Simulation summary

Crystal & Space group & Functional & Product of resistivity and electron mean free path along the least favourable axis [×10⁻¹⁶ Ω m²] \\
\hline
Ru2ZnSi & Cmcm & DFT (r2SCAN) & 28.8 \\